| Formula | Space group | System | Theory | Remark | Result |
|---|---|---|---|---|---|
| Al2Ga2TiO8 | C2/m | - | DFT (LDA) | doubtful | average electron effective mass 1.98 mₑ |
| HfNb2Se5Te | Cm | - | r2SCAN+rVV10 | - | average distance from the Nb site to its 6 nearest neighbors 2.653 Å |
| ZrPd₂Au | I4/mmm | P = 10 GPa | OFR2 | - | density of electronic states g(E) within roughly 0.2 eV on either side of the Fermi level 0.311 states/eV per atom; average Fermi velocity 6.074 10⁵ m/s |
| TaPt₃ | Pm3̄m | - | OFR2 | - | enthalpy of formation -0.54 eV/atom |